Within HSE06 on r2SCAN geometries, an In atom (neighbours O at 2.05, 2.10, 2.13, 2.18 and 2.28 Å; nearest metal Zn at 3.01 Å; 4.69 Å from the defect) at an O vacancy (charge +1; the missing O was bonded to 3 In and 1 Zn; nearest metals Zn at 1.8 Å, In at 2.2 Å, In at 2.4 Å, In at 2.5 Å and Zn at 3.0 Å) in amorphous InGaZnO4 (remark: a learned potential made the glass; this form is never the stable one in HSE06) is found to have a spin-up minus spin-down s-electron count in the atomic PAW sphere of 0.002 electrons, a p-orbital spin population in the atom's PAW sphere of 0.001 electrons and a local d spin magnetization in the PAW sphere of 0.001 electrons.